Computed values

1. bare ruthenium(0001), MoO2Cl2 adsorbed on a full inhibitor layer of acetylacetone (enol) (bound by Hacac → C5H7O2* + ½ H2; 2.5 per nm²), 1.57 nm² surface unit cell, gas-phase pressure of 10 Pa: transition-state theory on optB88-vdW//r2SCAN+rVV10 (remark: not checked against measurements; with estimated vibrations) log10(equilibrium coverage) of the molecularly adsorbed species at 400 °C, as a fraction of sites and with reactions neglected -6.7